First-principles data

| compound | symmetry | case | method | remark | result |
|---|---|---|---|---|---|
| amorphous InGaZnO4 with 6.9 OH per nm² | - | C atom (in C6H17HfN2O; bonded to 3 H and N; C-N 1.47 Å) of the adsorbed product of the step O-Hf(NEtMe)3* + H2O → O-Hf(NEtMe)2(OH)* + HNEtMe (earlier: Hf(NEtMe)4 binds at O-H and loses NEtMe as HNEtMe), coverage 0.86 per nm² | r²SCAN on r²SCAN+rVV10 geometries | one small patch, and a learned potential made the glass; the surface is metastable, as it has a lower form; the product may have lower forms | ground-state Bader charge of C 0.36 e; q_Bader(C) with the core hole (hole charge included) -0.79 e; gain in QTAIM electron population of the adsorbate due to the core hole (exaggerates the charge transfer) 0.17 |
| elementary step Si₃H₈* → SiH₃SiH₂SiH₂* + H* on the Co/Si-terminated CoSi(100) surface precovered by 3.2 Me-amd nm⁻² | - | 1.56 nm² cell, Me-amd: N,N'-dimethylacetamidinate | optB88-vdW//rev-vdW-DF2 | the same calculation in rev-vdW-DF2 missed its lab check on clean surfaces' barriers; it may split as it lands; the layer has a lower arrangement that the search missed | activation energy (Ea) relative to the adsorbed reactant state 0.55 eV |
| non-crystalline In–Ga–Zn oxide with [In]:[Ga]:[Zn] = 10:1:1 | - | In atom (bonded to 6 O; to 5 O without the defect; 2.69 Å from the defect) at interstitial H (charge -1; as a hydroxyl; nearest metals In at 2.5 Å, In at 2.6 Å, In at 2.7 Å, In at 2.7 Å and In at 3.0 Å) | HSE06 on r²SCAN geometries | such values missed their lab check, which had only other elements; a learned potential made the glass; it may ionize in a larger cell; metals trap two of the electrons, and in HSE06 such forms are almost never as stable as charge +1; includes a lasting rearrangement of the glass | C_Q (e²qQ/h) of ¹¹⁵In 242 MHz |
| gas-phase proton-transfer reaction NbHCl₄ + H₂ → NbH₂Cl₃ + HCl | - | - | CCSD(T)//ωB97X-D3(BJ) | the same calculation in ωB97M-V missed its lab check on transition metals' reaction enthalpies | molar reaction enthalpy ΔrH at T = 298 K 116.4 kJ mol⁻¹ |
| clean Al(111) | - | reaction WF5* → WF4* + F* (further dissociation; following WF6 → WF5* + F*; the grafted W is bonded to four Al of the surface), 1.10 nm² simulation cell | RPBE//r²SCAN+rVV10 | not checked against measurements; the starting surface has a lower form | activation barrier relative to the start of the reaction pathway -0.01 eV; activation energy of the reverse reaction 0.22 eV |
| gas-phase proton-transfer reaction TaCl₅ + PH₃ → Ta(PH₂)Cl₄ + HCl | - | - | PW6B95-D3(BJ)//ωB97X-D3(BJ) | the same calculation in ωB97M-V missed its lab check on transition metals' reaction enthalpies | molar reaction enthalpy ΔrH at T = 298 K 82.0 kJ mol⁻¹ |
| HCOOH* on O-precovered Ru(101̄5), 8.9 O nm⁻² | - | periodic surface cell of 1.35 square nanometres | optB88-vdW//rev-vdW-DF2 | the same calculation in rev-vdW-DF2 missed its lab check on clean surfaces; the search may have missed a lower arrangement of the layer | chemisorption or physisorption energy (negative if bound) -1.04 eV |
| TiN | Fm3̄m | Hf diffusion by exchange with a vacancy, Ti-substitutional, in a pair with V_Ti, rich limits at Δμi = 0 or zero vacancy formation energy, whichever is reached first, without other compounds | PBEsol on r²SCAN geometries | the same calculation in r2SCAN missed its lab check; diffusion in real samples may be far faster | activation energy of diffusion with equilibrium vacancies, Ti-rich 7.17 eV; activation energy of diffusion with equilibrium vacancies, N-rich 4.63 eV |
| Pt | Fm3̄m | Br bound to a monovacancy, Br coordinated by 12 Pt, vacancy formation energy included, Br from HBr releasing H₂ | PBEsol on rescaled r²SCAN geometries | not checked against measurements; run without spin, though r2SCAN would give the crystal moments | solution energy without ZPE correction 3.08 eV; energy of solution corrected for zero-point vibrations using r2SCAN frequencies 3.07 eV |
| reaction Ni(tmeda)Cl2* → Ni(tmeda)Cl* + Cl* on Ni/Si-terminated NiSi(111) precovered with 2.6 Si per nm² | - | 1.54 nm² cell, tmeda: tetramethylethylenediamine | rev-vdW-DF2 | this method missed its lab check on clean surfaces' barriers; the surface itself rearranges; further bonds break past the saddle | ETS relative to the gas-phase reactant -1.71 eV |
| non-crystalline In–Ga–Zn oxide with [In]:[Ga]:[Zn] = 1:1:4 | - | H atom (neighbours Zn at 1.69 Å (which has 3 O), Zn at 1.81 Å (3 O), Zn at 1.84 Å (3 O); nearest O at 2.67 and 2.75 Å) at an O vacancy holding one H (charge +1; as H on metal; the missing O was bonded to 1 In and 3 Zn; nearest metals Zn at 1.8 Å, Zn at 1.8 Å, Zn at 2.0 Å, In at 2.4 Å and Ga at 3.6 Å) | HSE06 on r²SCAN geometries | such values missed their lab check, which had only other elements; a learned potential made the glass; the sign means little, as η is near 1 | ²H quadrupole coupling constant C_Q -0.046 MHz; quadrupolar asymmetry 0.98 |
| AlAs | F4̄3m | interstitial H at the core of the 30° Shockley partial dislocation with Al core atoms, Burgers vector 1/6⟨112⟩, line along ⟨110⟩, glide plane (111), core structure: glide set, with its core atoms paired along the line, one defect per 16.1 Å of line | HSE06 on r²SCAN geometries | the same calculation in r2SCAN missed its lab check in Si; includes the potential of a charged line, which depends on the cell | segregation energy to the dislocation with EF at VBM + 0.86 eV, sign chosen so that positive means attraction 2.17 eV; segregation energy to the dislocation with EF at VBM + 1.83 eV, sign chosen so that positive means attraction 0.59 eV |
| Al(CH3CH(CH2)CH3)3 adsorbed on Al-terminated RuAl(100) precovered with 3.7 Cl per nm² | - | periodic surface cell of 1.61 square nanometres | rev-vdW-DF2 | - | shortest bond between an Al atom of the adsorbate and an Al atom of the surface 2.60 angstrom; shortest Al-Ru distance (adsorbate Al, surface Ru) 2.77 angstrom; shortest C-Al distance (adsorbate C, surface Al) 2.18 angstrom; shortest H-Al distance (adsorbate H, surface Al) 1.97 angstrom; longest intra-adsorbate Al-C bond length 2.21 angstrom; maximum C–C bond distance in the adsorbate 1.56 angstrom |
| amorphous ternary oxide containing gallium and zinc in a mole ratio of 1 to 2 | - | O atom (of a hydroxyl; neighbours Ga at 1.90 Å (which has 4 O), Ga at 2.24 Å (5 O), Zn at 2.28 Å (4 O); H at 0.979 Å; 0.98 Å from the defect) at interstitial H (charge +1; as a hydroxyl; nearest metals Ga at 2.4 Å, Zn at 2.5 Å, Zn at 2.5 Å, Zn at 2.7 Å and Zn at 2.7 Å), broadening of 1 eV, energy axis shifted so the ZnO peak matches experiment | LAK with a full core hole on r²SCAN geometries | not checked against measurements; a learned potential made the glass; includes a lasting rearrangement of the glass | O K-edge XAS cross section at the maximum of the sole peak 1.56 Mb |
| ferroelectric orthorhombic HfO₂ | - | N–Zr complex (N(O)–Zr(Hf)), charge 0, spin 1/2, on the O site with 3 Hf at a mean 2.10 Å, about C1 symmetry, nucleus: N with 2 Hf at 2.10 to 2.18 Å and 1 Zr at 2.19 Å, part of the defect and with the most spin | r²SCAN on HSE06 geometries | the electron may be partly the host's own; in a test radical the isotropic part was over 25% off the all-electron value | isotropic hyperfine parameter A_iso of ¹⁴N 42.8 MHz; ¹⁴N anisotropic hyperfine constant b (A∥ = a + 2b) 37.0 MHz |
| W | Im3̄m | substrate-free layer, 1.12 nm thick, parallel to the (110) plane, 5 atomic planes, ordered array of 7 N adatoms per nm² on the upper surface | PBEsol on rescaled r²SCAN geometries | this method missed its lab check on elements' work functions | electron work function W, mean of the top and bottom sides 5.27 eV |